Computed values

Calculations on Fe3Ni2 in P4/mmm with r2SCAN meta-GGA yield a volumetric mass density of 8.38 g/cm³, a formation energy ΔE_cp relative to the most competing phases of 19 meV per atom, an atomization energy per atom of 4.72 eV/atom and an electronic density of states at the Fermi level N(E_F) of 0.67 per eV per atom.
With r2SCAN meta-GGA, we obtain for Ce2Ni2Zn in Immm a volumetric mass density of 8.24 g/cm³, a formation energy ΔE_cp relative to the most competing phases of 72 meV per atom, an atomization energy per atom of 4.06 eV/atom and an electronic density of states at the Fermi level N(E_F) of 1.27 per eV per atom.
With r2SCAN meta-GGA, we obtain for Cu7F48PdSb8 in C2/m a volumetric mass density of 3.97 g/cm³, a formation energy ΔE_cp relative to the most competing phases of 61 meV per atom, an atomization energy per atom of 3.63 eV/atom and an electronic density of states at the Fermi level N(E_F) of 0.35 per eV per atom.
Calculations on Ba8Bi5S in I-4 with r2SCAN+rVV10 yield a volumetric mass density of 6.33 g/cm³, a formation energy ΔE_cp relative to the most competing phases of 29 meV per atom, an atomization energy per atom of 3.74 eV/atom and an electronic density of states at the Fermi level N(E_F) of 0.62 per eV per atom.
Calculations on HfZrC in C2/m with r2SCAN meta-GGA yield a volumetric mass density of 9.27 g/cm³, a formation energy ΔE_cp relative to the most competing phases of 41 meV per atom, an atomization energy per atom of 7.28 eV/atom and an electronic density of states at the Fermi level N(E_F) of 0.58 per eV per atom.
Calculations on Cd16N32RuSi15 in P1 with r2SCAN meta-GGA yield a volumetric mass density of 5.99 g/cm³, a formation energy ΔE_cp relative to the most competing phases of 67 meV per atom and an atomization energy per atom of 4.49 eV/atom.
Calculations on Y2SiTe in R-3m with r2SCAN+rVV10 yield a volumetric mass density of 5.07 g/cm³, a formation energy ΔE_cp relative to the most competing phases of 15 meV per atom, an atomization energy per atom of 5.31 eV/atom and an electronic density of states at the Fermi level N(E_F) of 0.12 per eV per atom.
Calculations on Cu2HgIn2S5 in Cm with r2SCAN+rVV10 yield a volumetric mass density of 5.46 g/cm³, a formation energy ΔE_cp relative to the most competing phases of 15 meV per atom, an atomization energy per atom of 3.51 eV/atom and an electronic density of states at the Fermi level N(E_F) of 0.00 per eV per atom.
Calculations on SSn in Pmn21 with r2SCAN+rVV10 yield a volumetric mass density of 4.71 g/cm³, a formation energy ΔE_cp relative to the most competing phases of 53 meV per atom and an atomization energy per atom of 3.74 eV/atom. Measurements on SSn (Pnma) find a cohesive energy of 682 kJ/mol (heats of formation). Measurements on SSn (orthorhombic, Pnma) find a density of 5.08 g/cm³.
With r2SCANh, we obtain for Pb15Tm8MgSb8O48 in P1 a volumetric mass density of 9.29 g/cm³.
With r2SCAN meta-GGA, we obtain for CdPt15Si8 in I-4m2 a volumetric mass density of 14.36 g/cm³, a formation energy ΔE_cp relative to the most competing phases of 66 meV per atom, an atomization energy per atom of 5.82 eV/atom and an electronic density of states at the Fermi level N(E_F) of 0.27 per eV per atom.
With r2SCAN meta-GGA, we obtain for Ba2N3Ta in C2/c a volumetric mass density of 6.79 g/cm³, a formation energy ΔE_cp relative to the most competing phases of -256 meV per atom and an atomization energy per atom of 5.70 eV/atom.
With r2SCAN+U, we obtain for Fe2HfMo6O24Tl2 in P-1 a volumetric mass density of 4.73 g/cm³ and a formation energy ΔE_cp relative to the most competing phases of 6 meV per atom.
With r2SCAN+rVV10, we obtain for AlBiCdTe in R3m a volumetric mass density of 5.98 g/cm³ and an atomization energy per atom of 2.77 eV/atom.
Calculations on Sr11SnV24O72 in Pm with r2SCAN meta-GGA yield a volumetric mass density of 4.26 g/cm³, a formation energy ΔE_cp relative to the most competing phases of 16 meV per atom and an atomization energy per atom of 5.92 eV/atom.
Calculations on TlAg7Cr8Zr8S32 in Fmm2 with r2SCAN meta-GGA yield a volumetric mass density of 4.44 g/cm³, a formation energy ΔE_cp relative to the most competing phases of 32 meV per atom and an atomization energy per atom of 4.57 eV/atom.
Calculations on F9K2Nb3 in P-1 with r2SCAN meta-GGA yield a volumetric mass density of 3.82 g/cm³, a formation energy ΔE_cp relative to the most competing phases of -8 meV per atom and an atomization energy per atom of 5.09 eV/atom.
Calculations on delafossite CuInO2 in R-3m with r2SCAN meta-GGA yield a volumetric mass density of 6.39 g/cm³, a formation energy ΔE_cp relative to the most competing phases of 21 meV per atom and an atomization energy per atom of 4.32 eV/atom.
With r2SCAN meta-GGA, we obtain for O6PbSrTi2 in Amm2 a volumetric mass density of 6.52 g/cm³, a formation energy ΔE_cp relative to the most competing phases of 6 meV per atom and an atomization energy per atom of 6.10 eV/atom.
With r2SCAN meta-GGA, we obtain for LiIn3As2S2 in P-4m2 a volumetric mass density of 4.59 g/cm³, a formation energy ΔE_cp relative to the most competing phases of 25 meV per atom and an atomization energy per atom of 3.29 eV/atom.
With r2SCAN meta-GGA, we obtain for Si2(CN2)N2 in Aea2 a volumetric mass density of 2.24 g/cm³, a formation energy ΔE_cp relative to the most competing phases of 84 meV per atom and an atomization energy per atom of 5.92 eV/atom.
With r2SCAN+rVV10, we obtain for NaCl-type ScSe a volumetric mass density of 5.11 g/cm³, an atomization energy per atom of 5.29 eV/atom and an electronic density of states at the Fermi level N(E_F) of 0.585 per eV per atom.
Calculations on β-O2Pt in Pnnm (non-spin-polarized) with r2SCAN+U+rVV10 yield a volumetric mass density of 11.84 g/cm³. As measured, O2Pt (phase not stated) has a density of 10200 kg/m³ (298 K).
With r2SCAN+rVV10, we obtain for CuC3H6S3I in P-1 a volumetric mass density of 2.67 g/cm³, a formation energy ΔE_cp relative to the most competing phases of 90 meV per atom and an atomization energy per atom of 3.81 eV/atom.